{"compound": "Sr2Ca3SF8", "space_group": "P-3m1", "method": "HSE06", "calculated least direct gap [eV]": 4.81}
{"compound": "BaTb2O4", "space_group": "Pnma", "method": "HSE06", "remark": "4f levels left out", "calculated least direct gap [eV]": 4.72}
{"compound": "NaSr(BF4)(SO4)", "space_group": "Pmmn", "method": "HSE06", "calculated least direct gap [eV]": 7.14, "density [g/cm³]": 2.95, "energy above competing phases [meV/atom]": 41}
{"compound": "RuTaO5", "space_group": "Cc", "method": "HSE06", "calculated least direct gap [eV]": 2.10, "density [g/cm³]": 7.58, "energy above competing phases [meV/atom]": 95}